DFT results

According to PBEsol + Landauer transport, an interstitial O atom at the 48.9° asymmetric Σ51 grain boundary (1 -4 0)/(-10 -2 7) of bcc Mo (121 sites prescreened with a machine-learned potential, this one at rank 89 from the most stable, 0.81 solute atoms per square nanometre) (remark: the same calculation in r2SCAN missed its lab check on pure metals' clean boundaries) has a solute-induced increase in specific grain boundary resistance of 0.024 fΩ m², a specific resistance of 1.01 fΩ m², an average electron reflection coefficient, incident from the (1 -4 0) grain of 56.9 %, an average electron reflection coefficient, incident from the (-10 -2 7) grain of 54.7 % and a Landauer–Büttiker conductance per unit area of 0.5543 ×10¹⁵ S/m².
According to PBEsol + Landauer transport, O interstitial at the asymmetric 64° (8 -9 1 12)/(3 2 -5 -18) grain boundary in hcp Ru (159 sites prescreened with a machine-learned potential, this one at rank 82 from the most stable, 0.8 solute atoms per square nanometre) (remark: the same calculation in r2SCAN missed its lab check on pure metals' clean boundaries) has a solute-induced increase in specific grain boundary resistance of 0.024 fΩ m², a specific resistance of 0.716 fΩ m², an average electron reflection coefficient, incident from the (8 -9 1 12) grain of 54.2 %, an average electron reflection coefficient, incident from the (3 2 -5 -18) grain of 56.0 % and a Landauer–Büttiker conductance per unit area of 0.7704 ×10¹⁵ S/m².
At the PBEsol + Landauer transport level, C interstitial at the asymmetric Σ27 (1 -4 1)/(-11 -4 5) grain boundary in fcc Cu (35.4° misorientation) (65 sites prescreened with a machine-learned potential, this one at rank 10 from the most stable, 1.23 solute atoms per square nanometre) (remark: the same calculation in r2SCAN missed its lab check on pure metals' clean boundaries) shows a solute-induced increase in specific grain boundary resistance of 0.137 fΩ m², a specific resistance of 0.305 fΩ m², a R̄ of 25.7 % and a Landauer–Büttiker conductance per unit area of 0.8426 ×10¹⁵ S/m².
At the PBEsol + Landauer transport level, Cl at the Σ9 (221)[1-10] symmetric tilt grain boundary in fcc Rh (substituting for Rh, 4.62 solute atoms per nm²) (remark: the same calculation in r2SCAN missed its lab check on pure metals' clean boundaries; the solute changed the boundary's structure; may not be converged) shows a solute-induced increase in specific grain boundary resistance of 0.12 fΩ m², a specific resistance of 0.527 fΩ m², a R̄ of 54.2 % and a Landauer–Büttiker conductance per unit area of 1.028 ×10¹⁵ S/m².
At the r²SCAN + Landauer transport level, the interstitially B-doped Σ5 (310)[001] symmetric tilt GB in CsCl-type NiAl (3.86 at/nm² of solute) (remark: this method missed its lab check on pure metals' clean boundaries) shows a solute-induced increase in specific grain boundary resistance of 0.263 fΩ m², a specific resistance of 0.838 fΩ m², a R̄ of 45.6 % and a Landauer–Büttiker conductance per unit area of 0.5446 ×10¹⁵ S/m².
At the PBEsol + Landauer transport level, Σ3 (112)[1-10] symmetric tilt grain boundary of CsCl-structured RuAl with substitutional S on Al sites (1.15 at/nm² of solute) (remark: the same calculation in r2SCAN missed its lab check on pure metals' clean boundaries; may not be converged) shows a solute-induced increase in specific grain boundary resistance of 0.025 fΩ m², a specific resistance of 0.647 fΩ m², a R̄ of 46.9 % and a Landauer–Büttiker conductance per unit area of 0.7251 ×10¹⁵ S/m².
At the PBEsol + Landauer transport level, Mo-doped Σ5 (210)[001] symmetric tilt grain boundary in fcc Ir (taking the place of iridium atoms, 3.03 solute atoms per square nanometre) (remark: the same calculation in r2SCAN missed its lab check on pure metals' clean boundaries; may not be converged) shows a solute-induced increase in specific grain boundary resistance of 0.189 fΩ m², a specific resistance of 0.637 fΩ m², a R̄ of 56.8 % and a Landauer–Büttiker conductance per unit area of 0.8914 ×10¹⁵ S/m².